First-principles data

gaseous BEtCl, name: chloro(ethyl)boron | G0W0@ωB97X-D3(BJ)//ωB97X-D3(BJ) (remark: not checked against measurements) | binding energy of occupied level 13 (counted from the highest, with levels of like energy grouped): 16.8 eV | binding energy of occupied level 14 (counted from the highest, with levels of like energy grouped): 21.0 eV | binding energy of occupied level 15 (counted from the highest, with levels of like energy grouped): 24.5 eV | binding energy of occupied level 16 (counted from the highest, with levels of like energy grouped): 26.0 eV
gaseous CHF2CH2, name: 2,2-difluoroethyl radical | G0W0@ωB97X-D3(BJ)//ωB97X-D3(BJ) (remark: not checked against measurements) | binding energy of occupied level 13 (counted from the highest, with levels of like energy grouped): 25.5 eV | binding energy of occupied level 14 (counted from the highest, with levels of like energy grouped): 37.3 eV | binding energy of occupied level 15 (counted from the highest, with levels of like energy grouped): 39.0 eV
gaseous AsH2(NEt2), name: (diethylamino)arsine | G0W0@ωB97X-D3(BJ)//ωB97X-D3(BJ) (remark: not checked against measurements) | binding energy of occupied level 13 (counted from the highest, with levels of like energy grouped): 20.6 eV | binding energy of occupied level 14 (counted from the highest, with levels of like energy grouped): 20.6 eV | binding energy of occupied level 15 (counted from the highest, with levels of like energy grouped): 23.1 eV | binding energy of occupied level 16 (counted from the highest, with levels of like energy grouped): 24.4 eV | binding energy of occupied level 17 (counted from the highest, with levels of like energy grouped): 27.7 eV
gaseous Ru(Me-amd)2(CO), name: carbonylbis(N,N'-dimethylacetamidinato)ruthenium | G0W0@ωB97X-D3(BJ)//ωB97X-D3(BJ) (remark: not checked against measurements) | binding energy of occupied level 13 (counted from the highest, with levels of like energy grouped): 13.8 eV | binding energy of occupied level 14 (counted from the highest, with levels of like energy grouped): 14.3 eV | binding energy of occupied level 15 (counted from the highest, with levels of like energy grouped): 14.3 eV | binding energy of occupied level 16 (counted from the highest, with levels of like energy grouped): 14.4 eV | binding energy of occupied level 17 (counted from the highest, with levels of like energy grouped): 14.4 eV | binding energy of occupied level 18 (counted from the highest, with levels of like energy grouped): 15.3 eV
gaseous FeBr(CO)3, name: bromotricarbonyliron | G0W0@ωB97X-D3(BJ)//ωB97X-D3(BJ) (remark: not checked against measurements; a ground state's spin is unsure) | binding energy of occupied level 13 (counted from the highest, with levels of like energy grouped): 15.3 eV | binding energy of occupied level 14 (counted from the highest, with levels of like energy grouped): 15.5 eV | binding energy of occupied level 15 (counted from the highest, with levels of like energy grouped): 16.5 eV | binding energy of occupied level 16 (counted from the highest, with levels of like energy grouped): 16.9 eV | binding energy of occupied level 17 (counted from the highest, with levels of like energy grouped): 17.3 eV | binding energy of occupied level 18 (counted from the highest, with levels of like energy grouped): 19.7 eV
gaseous Nb(SH)3, name: tris(sulfanyl)niobium | G0W0@ωB97X-D3(BJ)//ωB97X-D3(BJ) (remark: not checked against measurements) | binding energy of occupied level 13 (counted from the highest, with levels of like energy grouped): 22.2 eV
gaseous Si(OH)(OMe)2, name: hydroxodimethoxosilicon | G0W0@ωB97X-D3(BJ)//ωB97X-D3(BJ) (remark: not checked against measurements) | binding energy of occupied level 13 (counted from the highest, with levels of like energy grouped): 16.5 eV | binding energy of occupied level 14 (counted from the highest, with levels of like energy grouped): 17.2 eV | binding energy of occupied level 15 (counted from the highest, with levels of like energy grouped): 18.8 eV | binding energy of occupied level 16 (counted from the highest, with levels of like energy grouped): 22.7 eV | binding energy of occupied level 17 (counted from the highest, with levels of like energy grouped): 31.1 eV | binding energy of occupied level 18 (counted from the highest, with levels of like energy grouped): 31.8 eV
gaseous GaMe(NiPr2), name: (diisopropylamido)(methyl)gallium | G0W0@ωB97X-D3(BJ)//ωB97X-D3(BJ) (remark: not checked against measurements) | binding energy of occupied level 13 (counted from the highest, with levels of like energy grouped): 15.4 eV | binding energy of occupied level 14 (counted from the highest, with levels of like energy grouped): 16.4 eV | binding energy of occupied level 15 (counted from the highest, with levels of like energy grouped): 18.0 eV | binding energy of occupied level 16 (counted from the highest, with levels of like energy grouped): 19.7 eV | binding energy of occupied level 17 (counted from the highest, with levels of like energy grouped): 21.9 eV | binding energy of occupied level 18 (counted from the highest, with levels of like energy grouped): 22.1 eV
gaseous SiH2(nBu), name: butyldihydridosilicon | G0W0@ωB97X-D3(BJ)//ωB97X-D3(BJ) (remark: not checked against measurements) | binding energy of occupied level 13 (counted from the highest, with levels of like energy grouped): 19.5 eV | binding energy of occupied level 14 (counted from the highest, with levels of like energy grouped): 20.9 eV | binding energy of occupied level 15 (counted from the highest, with levels of like energy grouped): 23.4 eV | binding energy of occupied level 16 (counted from the highest, with levels of like energy grouped): 25.4 eV
gaseous Ni(vtms)(CO)2, name: dicarbonyl(vinyltrimethylsilane)nickel | G0W0@ωB97X-D3(BJ)//ωB97X-D3(BJ) (remark: not checked against measurements) | binding energy of occupied level 13 (counted from the highest, with levels of like energy grouped): 15.0 eV | binding energy of occupied level 14 (counted from the highest, with levels of like energy grouped): 15.9 eV | binding energy of occupied level 15 (counted from the highest, with levels of like energy grouped): 16.1 eV | binding energy of occupied level 16 (counted from the highest, with levels of like energy grouped): 19.0 eV | binding energy of occupied level 17 (counted from the highest, with levels of like energy grouped): 19.0 eV | binding energy of occupied level 18 (counted from the highest, with levels of like energy grouped): 22.0 eV
gaseous IrCp(vtms), name: (cyclopentadienyl)(vinyltrimethylsilane)iridium | G0W0@ωB97X-D3(BJ)//ωB97X-D3(BJ) (remark: not checked against measurements) | binding energy of occupied level 13 (counted from the highest, with levels of like energy grouped): 13.5 eV | binding energy of occupied level 14 (counted from the highest, with levels of like energy grouped): 13.9 eV | binding energy of occupied level 15 (counted from the highest, with levels of like energy grouped): 13.9 eV | binding energy of occupied level 16 (counted from the highest, with levels of like energy grouped): 14.3 eV | binding energy of occupied level 17 (counted from the highest, with levels of like energy grouped): 14.4 eV | binding energy of occupied level 18 (counted from the highest, with levels of like energy grouped): 15.0 eV
gaseous Rh(Me-amd), name: (N,N'-dimethylacetamidinato)rhodium | G0W0@ωB97X-D3(BJ)//ωB97X-D3(BJ) (remark: not checked against measurements; a ground state's spin is unsure) | binding energy of occupied level 13 (counted from the highest, with levels of like energy grouped): 14.6 eV | binding energy of occupied level 14 (counted from the highest, with levels of like energy grouped): 15.4 eV | binding energy of occupied level 15 (counted from the highest, with levels of like energy grouped): 16.0 eV | binding energy of occupied level 16 (counted from the highest, with levels of like energy grouped): 16.1 eV | binding energy of occupied level 17 (counted from the highest, with levels of like energy grouped): 17.1 eV | binding energy of occupied level 18 (counted from the highest, with levels of like energy grouped): 21.0 eV
gaseous PCl2(NHMe), name: dichloro(methylamino)phosphine | G0W0@ωB97X-D3(BJ)//ωB97X-D3(BJ) (remark: not checked against measurements) | binding energy of occupied level 13 (counted from the highest, with levels of like energy grouped): 23.0 eV | binding energy of occupied level 14 (counted from the highest, with levels of like energy grouped): 24.8 eV | binding energy of occupied level 15 (counted from the highest, with levels of like energy grouped): 26.0 eV | binding energy of occupied level 16 (counted from the highest, with levels of like energy grouped): 28.9 eV
gaseous AsH(CF3), name: hydrido(trifluoromethyl)arsenic | G0W0@ωB97X-D3(BJ)//ωB97X-D3(BJ) (remark: not checked against measurements) | binding energy of occupied level 13 (counted from the highest, with levels of like energy grouped): 23.6 eV | binding energy of occupied level 14 (counted from the highest, with levels of like energy grouped): 38.2 eV | binding energy of occupied level 15 (counted from the highest, with levels of like energy grouped): 40.8 eV
gaseous W(vinyl)Cl5, name: pentachloro(vinyl)tungsten | G0W0@ωB97X-D3(BJ)//ωB97X-D3(BJ) (remark: not checked against measurements) | binding energy of occupied level 13 (counted from the highest, with levels of like energy grouped): 14.8 eV | binding energy of occupied level 14 (counted from the highest, with levels of like energy grouped): 15.2 eV | binding energy of occupied level 15 (counted from the highest, with levels of like energy grouped): 15.2 eV | binding energy of occupied level 16 (counted from the highest, with levels of like energy grouped): 16.2 eV | binding energy of occupied level 17 (counted from the highest, with levels of like energy grouped): 19.5 eV | binding energy of occupied level 18 (counted from the highest, with levels of like energy grouped): 24.5 eV
gaseous AuMe(PF3), name: methyl(trifluorophosphine)gold | G0W0@ωB97X-D3(BJ)//ωB97X-D3(BJ) (remark: not checked against measurements) | binding energy of occupied level 13 (counted from the highest, with levels of like energy grouped): 39.2 eV | binding energy of occupied level 14 (counted from the highest, with levels of like energy grouped): 40.6 eV
gaseous MoOBr2, name: dibromooxomolybdenum | G0W0@ωB97X-D3(BJ)//ωB97X-D3(BJ) (remark: not checked against measurements) | binding energy of occupied level 13 (counted from the highest, with levels of like energy grouped): 24.1 eV | binding energy of occupied level 14 (counted from the highest, with levels of like energy grouped): 29.1 eV
gaseous ReF4, name: rhenium tetrafluoride | G0W0@ωB97X-D3(BJ)//ωB97X-D3(BJ) (remark: not checked against measurements) | binding energy of occupied level 13 (counted from the highest, with levels of like energy grouped): 36.7 eV | binding energy of occupied level 14 (counted from the highest, with levels of like energy grouped): 37.4 eV
gaseous AlH(OEt), name: ethoxohydridoaluminium | G0W0@ωB97X-D3(BJ)//ωB97X-D3(BJ) (remark: not checked against measurements) | binding energy of occupied level 13 (counted from the highest, with levels of like energy grouped): 24.1 eV | binding energy of occupied level 14 (counted from the highest, with levels of like energy grouped): 30.5 eV
gaseous Rh(dmae)2, name: bis(2-dimethylaminoethoxo)rhodium | G0W0@ωB97X-D3(BJ)//ωB97X-D3(BJ) (remark: not checked against measurements) | binding energy of occupied level 13 (counted from the highest, with levels of like energy grouped): 12.6 eV | binding energy of occupied level 14 (counted from the highest, with levels of like energy grouped): 12.6 eV | binding energy of occupied level 15 (counted from the highest, with levels of like energy grouped): 12.8 eV | binding energy of occupied level 16 (counted from the highest, with levels of like energy grouped): 13.1 eV | binding energy of occupied level 17 (counted from the highest, with levels of like energy grouped): 13.2 eV | binding energy of occupied level 18 (counted from the highest, with levels of like energy grouped): 13.4 eV
gaseous RhH(PF3), name: hydrido(trifluorophosphine)rhodium | G0W0@ωB97X-D3(BJ)//ωB97X-D3(BJ) (remark: not checked against measurements) | binding energy of occupied level 13 (counted from the highest, with levels of like energy grouped): 37.9 eV | binding energy of occupied level 14 (counted from the highest, with levels of like energy grouped): 39.4 eV
gaseous IrOI2, name: diiodooxoiridium | G0W0@ωB97X-D3(BJ)//ωB97X-D3(BJ) (remark: not checked against measurements) | binding energy of occupied level 13 (counted from the highest, with levels of like energy grouped): 13.2 eV | binding energy of occupied level 14 (counted from the highest, with levels of like energy grouped): 13.7 eV | binding energy of occupied level 15 (counted from the highest, with levels of like energy grouped): 14.8 eV | binding energy of occupied level 16 (counted from the highest, with levels of like energy grouped): 15.1 eV | binding energy of occupied level 17 (counted from the highest, with levels of like energy grouped): 15.3 eV | binding energy of occupied level 18 (counted from the highest, with levels of like energy grouped): 15.3 eV
gaseous MoCpCl2, name: dichloro(cyclopentadienyl)molybdenum | G0W0@ωB97X-D3(BJ)//ωB97X-D3(BJ) (remark: not checked against measurements) | binding energy of occupied level 13 (counted from the highest, with levels of like energy grouped): 12.0 eV | binding energy of occupied level 14 (counted from the highest, with levels of like energy grouped): 12.4 eV | binding energy of occupied level 15 (counted from the highest, with levels of like energy grouped): 14.5 eV | binding energy of occupied level 16 (counted from the highest, with levels of like energy grouped): 14.6 eV | binding energy of occupied level 17 (counted from the highest, with levels of like energy grouped): 15.2 eV | binding energy of occupied level 18 (counted from the highest, with levels of like energy grouped): 18.8 eV
gaseous MoCl2(NCMe), name: (acetonitrile)dichloromolybdenum | G0W0@ωB97X-D3(BJ)//ωB97X-D3(BJ) (remark: not checked against measurements) | binding energy of occupied level 13 (counted from the highest, with levels of like energy grouped): 16.0 eV | binding energy of occupied level 14 (counted from the highest, with levels of like energy grouped): 17.7 eV | binding energy of occupied level 15 (counted from the highest, with levels of like energy grouped): 24.5 eV | binding energy of occupied level 16 (counted from the highest, with levels of like energy grouped): 24.5 eV | binding energy of occupied level 17 (counted from the highest, with levels of like energy grouped): 28.4 eV